{"formula": "silicon (100) surface (2×1) whose dimers each carry one hydrogen atom and one OH group, with all the groups on the same side of the row", "case": "S atom (in O2S; bonded to 2 O) of reacted SO2 (inserted into a surface Si-Si bond), adsorbate coverage of 0.85 per nm²", "xc": "r²SCAN on r²SCAN+rVV10 geometries", "remark": "the surface is metastable, as it has a lower form; other products may be lower; less sure, as electrons probably drifted into a level that the hole pulls down", "Bader charge of S (with the core hole, counting its charge) [e]": 1.04, "adsorbate's gain of Bader electrons with the core hole (which overstates the charge transfer)": 0.39}
{"formula": "zinc-blende ZnS(110) with one H2S per top-layer Zn, one third dissociated to SH + H", "case": "S atom (in C2H6S; bonded to H and C, and to Zn of the surface; donating an H bond to S) of reacted EtSH (bonded to the surface, from which H2S came loose), adsorbate coverage of 0.82 per nm²", "xc": "r²SCAN on r²SCAN+rVV10 geometries", "remark": "the surface is metastable, as it has a lower form; other products may be lower", "Bader charge of S (ground state) [e]": -0.11, "Bader charge of S (with the core hole, counting its charge) [e]": -0.13, "adsorbate's gain of Bader electrons with the core hole (which overstates the charge transfer)": 0.32}
{"formula": "tetragonal Ti2N", "sg": "P42/mnm", "case": "interstitial S atom (S_i), most stable, S-for-N kick-out, S surrounded by 6 Ti, host N relaxed off lattice sites", "xc": "r2SCAN", "Bader charge of S [e]": -1.98, "Bader volume of S [Å³]": 19.2}